{"compound": "MgPd4", "space_group": "Cmmm, orthorhombic", "method": "DFT-r2SCAN", "rigidity modulus [GPa]": 46, "elastic modulus [GPa]": 126}
{"compound": "RbKSc18Zr8O4", "space_group": "Pmm2", "method": "DFT-r2SCAN", "rigidity modulus [GPa]": 43, "elastic modulus [GPa]": 107}
{"compound": "Pd8Zr33N30", "space_group": "R32, rhombohedral", "method": "DFT-r2SCAN", "atomic volume [Å3/atom]": 12.8}
{"compound": "Mg2RhTiTaO8", "space_group": "C2, monoclinic", "system": "(100) surface plane", "method": "DFT-r2SCAN", "ionization energy [eV]": 4.83}
{"compound": "Mo2Se3S", "space_group": "R3m, rhombohedral", "method": "the study of doping limits (r2SCAN+rVV10, against HSE06's band edges)", "E_F − E_V at the p-type doping limit [eV]": -1.35, "n-type Fermi-level limit below E_C [eV]": -0.91}
{"compound": "PdPt5", "space_group": "C2/m", "method": "DFT-r2SCAN", "rigidity modulus [GPa]": 59, "elastic modulus [GPa]": 163}
{"compound": "Cu7NiO4", "space_group": "R-3m", "system": "(10-11) surface", "method": "DFT-r2SCAN", "E_surf [J/m²]": 0.81}
{"compound": "Ti6TaZn3Ga18", "space_group": "R-3, rhombohedral", "method": "DFT-r2SCAN", "volumetric mass density [g/cc]": 7.50, "energy above the lowest-energy combination of other phases [meV/atom]": 56, "cohesive energy per atom [eV atom⁻¹]": 3.59, "D(E_F) [per eV per atom]": 0.42}